Simulation summary

We ran r2SCAN on r2SCAN+rVV10 geometries on a substrate-free Hf0.5Zr0.5O2 film with a thickness of 6 cation layers, cut parallel to the (100) plane of the polar Pca21 crystal (polar axis c, Hf and Zr in alternate planes, 1×2 cell, bare, doped with 2 Gd for Hf and 1 O vacancy per 51 Å² cell, dopants in the outermost cation layer at the face with the lower vacuum level before doping) (remark: the same calculation in r2SCAN+rVV10 missed its lab check; the doped film is only metastable; the doped film is only metastable with the dopants in the middle) and found that its segregation energy E_seg relative to the centre of the film (negative if favourable) is -0.536 eV per Gd.

We ran r2SCAN+rVV10//rev-vdW-DF2 on the reaction Mo((CH3)3CN)(N(CH3)2)* → Mo(N(CH3)2)* + (CH3)3CN* on Si-terminated hexagonal MoSi2(10-11) (remark: this method puts whole depositions too far uphill) and found that its reaction energy with each species adsorbed separately is -0.27 eV.

When an In atom (with a share of the trapped electrons; neighbours O at 2.11, 2.12, 2.17 and 2.20 Å; nearest metal Zn at 2.60 Å; 2.17 Å from the defect) at an O vacancy holding one H (charge -1; as H on metal; the missing O was bonded to 1 In, 1 Ga and 2 Zn; nearest metals Zn at 1.6 Å, In at 2.0 Å, In at 2.2 Å, Zn at 2.3 Å and Ga at 3.0 Å) in amorphous oxide with a metal composition of In:Ga:Zn = 4:2:3 is calculated with r²SCAN (remark: such values missed their lab check, which had only other elements; a learned potential made the glass; it may ionize in a larger cell; metals trap two of the electrons, and in HSE06 such forms are almost never as stable as charge +1), the ¹¹⁵In quadrupolar coupling constant C_Q is -187 MHz and the η (EFG) is 0.26.

We ran PBEsol (partly with r2SCAN force constants) + T-matrix and Boltzmann transport on Sn on Si's site in 3C-SiC (F-43m) (neutral, 1e20 defects/cm³) (remark: the same calculation in r2SCAN missed its lab check; from a small supercell, whose images affect the defect strongly) and found that its ⟨τ_ph-def⁻¹⟩ at 2 THz (mass difference only) is 1.0 ns⁻¹, its ⟨τ_ph-def⁻¹⟩ at 3 THz (mass difference only) is 8.9 ns⁻¹, its ⟨τ_ph-def⁻¹⟩ at 4 THz (mass difference only) is 75 ns⁻¹, its ⟨τ_ph-def⁻¹⟩ at 6 THz (mass difference only) is 230 ns⁻¹, its ⟨τ_ph-def⁻¹⟩ at 8 THz (mass difference only) is 75 ns⁻¹ and its ⟨τ_ph-def⁻¹⟩ at 12 THz (mass difference only) is 62 ns⁻¹.

We ran transition-state theory on r2SCAN+rVV10 on the reaction Ru(dmbd)(CO)3 → C9H9O3Ru* + H* (by C-H scission; Ru(dmbd)(CO)3 = tricarbonyl(2,3-dimethylbutadiene)ruthenium) at a full inhibitor layer of pyridine (bound by pyridine → pyridine*; 2.5 per nm²) on clean ruthenium (0001) surface (1.57 nm² cell, gas at 10 Pa) (remark: not checked against measurements; with estimated vibrations) and found that its log10 of the forward prefactor in s⁻¹ at 250 °C, with the adsorbed state as the initial state is 11.7 and its log10 of the first-order rate constant for reaction of the adsorbed species, in s⁻¹, at 250 °C is -5.8.

We ran r²SCAN on B at the Σ5 [001] symmetric tilt grain boundary with (210) boundary plane in fcc Cu (interstitial, 7.0 solute atoms per nm²) and found that its minimum B–Cu separation is 2.12 angstrom, its Bader charge q_B of the B impurity is -0.37 e and its segregation-induced normal expansion of the grain boundary, relative to the undecorated boundary is 0.29 angstrom.

We ran r2SCAN on r2SCAN+rVV10 geometries on the reaction P-O + H2 → P-H + H-O of one molecule with one P-O bond in phosphosilicate glass with one P to eight Si (modelled as Si32P4O74) (at one 1.58 Å bond picked for a low transition state, with the attacked P bonded to 4 O, and the leaving O to 1 P and 1 Si at an angle of 143° to the bond) (remark: not checked against measurements; the glass is a bond-switching model) and found that its energy of the molecular precursor state relative to the gas-phase molecule plus the empty glass is 0.07 eV.

We ran LAK on r2SCAN geometries on As-site-doped GaAs (F-43m) with 8.1×10²⁰ Se atoms per cm³ (3.7% of that sublattice) (periodic array of neutral dopants, at the undoped r2SCAN lattice, no spin-orbit coupling) (remark: the same calculation in HSE06 missed its lab check; the sampled k-points may miss some valleys) and found that its conduction-electron optical mass m_opt is 0.226 mₑ and its unscreened free-carrier plasma energy is 2.23 eV.

When the reaction F* + H* → HF(g) (recombinative desorption) at neighbouring atoms of two dimers in one row (Ge-F and Ge-H) on H-terminated Si(001)-(2×1) except at the reaction site (2.36 nm² cell) is calculated with r2SCAN+rVV10, the E_ZPE(TS) − E_ZPE(initial state) is -0.09 eV.

When a Zn atom (bonded to 4 O; 3.20 Å from the defect) at an O vacancy holding one H (charge +1; as H on metal; the missing O was bonded to 1 In, 1 Ga and 1 Zn; nearest metals Zn at 1.8 Å, In at 2.0 Å, Ga at 2.8 Å, Zn at 3.0 Å and Zn at 3.3 Å) in amorphous InGaZnO4 of low density (5.24 g/cm³) is calculated with HSE06 on r2SCAN geometries (remark: such values missed their lab check; a learned potential made the glass; the structure isn't a minimum in HSE06), the ⁶⁷Zn quadrupole coupling C_Q (eQV_zz/h) is 21.6 MHz.

We ran GGA-PBEsol on HfO2:Mg (Pca2₁, 3.12% cation-site substitution, 1.56% of O sites vacant for charge balance) ((001) film at +1% biaxial strain, one quasi-random Hf31MgO63 cell, uniform polarization reversal through the tetragonal structure) (remark: not checked against measurements; the tetragonal structure is distorted) and found that its polarisation switching barrier is 65.5 meV per formula unit, its energy of the switched state referenced to the as-built state, dopants staying on the same sites is 7.9 meV per formula unit and its ½ΔP on switching, c-axis component is 47.4 μC cm⁻².

We ran rev-vdW-DF2 on NMe3 adsorbed on bare NiAl(110) (coverage 1.08 per nm², intact) and found that its shortest adsorbate–surface N–Al distance is 2.22 angstrom.

We ran RPBE//r2SCAN+rVV10 on the ligand transfer F* + Hacac → acac* + HF, which hands acac to a top Hf atom (originally bonded to 5 F and 1 O) on amorphous HfO2 with 6.7 F per nm² (1.19 nm² cell) (remark: not checked against measurements; one patch of a glass that a learned potential made; the product has a lower form; the surface is metastable, as it has a lower form) and found that its reaction energy ΔE = E(separated products) − E(separated reactants) is 0.24 eV and its E_des of the gaseous product is 0.19 eV.

When H⁻ formation from gaseous H2CS by electron-induced ion-pair dissociation, leaving HCS⁺ is calculated with r2SCAN-D4//ωB97X-D3(BJ) (remark: not checked against measurements), the thermodynamic threshold energy at 0 K is 10.89 eV.

We ran harmonic transition-state theory on RPBE//rev-vdW-DF2 on surface decomposition of SiCl2I* to SiCl2* + I* on the Si termination of tetragonal-phase WSi2(112) (remark: the saddle has no imaginary mode on a rigid slab; the surface itself rearranges) and found that its log10 of the forward rate constant in s⁻¹ at 200 °C is 7.6, its log10 of the forward rate constant in s⁻¹ at 300 °C is 8.4, its log10 of the forward rate constant in s⁻¹ at 400 °C is 9.0 and its lg(k_rev/s⁻¹) at 300 °C, site-normalised, unit coverages is 5.6.

When an O atom (bonded to 1 Al at 1.87 Å and 3 Mo at 2.06 to 2.29 Å; 2.9 Å from the defect's centre; 1.4 Å outside the electrode's outer plane) at interstitial H (1.1 Å outside the electrode's outer plane) in a stack of Mo(110)/a-Al2O3/Mo(110) MIM structure with 6.2 added oxygen atoms per nm² is calculated with LAK ΔSCF on r2SCAN geometries (remark: atoms' shifts narrowly missed their lab check; one small model of the interface; the stack has a lower, rebuilt form; the oxide's binding energies are probably too high), the E_B(O 1s) relative to E_F, calibrated to one measured peak is 530.62 eV.